Computed values

4H-SiC (P63mc), Al on Si's site, 4H polytype, hexagonal (h) Si site, charge -1, no free-carrier scattering, 1e20 defects/cm³, averaged over directions
functional: r2SCAN + T-matrix and Boltzmann transport
remark: this method missed its lab check on dopants that give free carriers; the defect's scattering is probably a little low
κ<sub>lat</sub>(200 K): 807 W/(m·K)
κ<sub>lat</sub>(400 K): 249 W/(m·K)
κ<sub>lat</sub>(600 K): 147 W/(m·K)